Task: estimate the r²SCAN result for dissolved Pt in Al1 Ni1 (Pm-3m) (rich limits set by the pure elements or spontaneous vacancies, ignoring other compounds) (remark: this method missed its lab check).
Answer: equilibrium activation energy of diffusion by Ni vacancies, from its most stable site (Ni-rich) 4.02 eV and equilibrium activation energy of diffusion by Ni vacancies, from its most stable site (Al-rich) 2.95 eV